1. shorted MIM capacitor with a wurtzite Al$_{0.67}$Sc$_{0.33}$N(0001) dielectric and Pt(111) electrodes, 8 cation planes thick, ordered alloy with zigzag chains of the rarer cation, fcc Pt strained to fit the film, single domain, with 1/3 O added for each outermost cation at its top interface, polarized away from the top interface: LDA on r²SCAN+rVV10 geometries (remark: not checked against measurements; an interface reacted; includes any change in the interface's reconstruction) energy change from the stoichiometric interface (relative to O2 at 0 K, uncorrected) -3.43 eV per O added